Th3Pt4Al4 in Immm was studied in DFT-r2SCAN, where its mean interband ε″ (800–2500 nm) equals 36.